When ordered Hg0.75Zn0.25S0.25Te0.75 (No. 160) (-1.2% biaxial strain parallel to (11-20)) is calculated with Stillinger-Weber (force field), the volume is 30 Å³/atom.
When ZrTi2CuIn2 (I4/mmm) is calculated with PBEsol, the bulk modulus is 114 GPa.
We ran r²SCAN on Ga4Al2PSb5 (No. 156) and found that its lattice constant a is 4.250 Å, its lattice constant c is 21.06 Å, its density is 4.903 g/cm³ and its mean distance to the nearest neighbour is 2.580 Å.
When ordered Cd0.2Hg0.2Zn0.6S (No. 44) is calculated with AM05, the theoretical band gap is 1.1 eV.
We ran PBEsol on Ni5Cu (No. 123) (at the lattice parameters of Ni5Ag) and found that its density of states within about 0.2 eV of the Fermi level is 1.606 states/eV per atom, its spin polarisation near the Fermi level is -76.04 % and its largest spin moment on one atom is 0.705 μB.
When WSTe (No. 216) is calculated with mBEEF, the theoretical band gap is 0.0 eV.
When ordered Sn0.125Si0.875 (No. 160) (-3% biaxial strain parallel to (0001)) is calculated with revM06, the theoretical smallest direct gap is 2.474 eV.
We ran r²SCAN on Ta3TiC4 (No. 47) and found that its energy of formation is -0.9 eV/atom.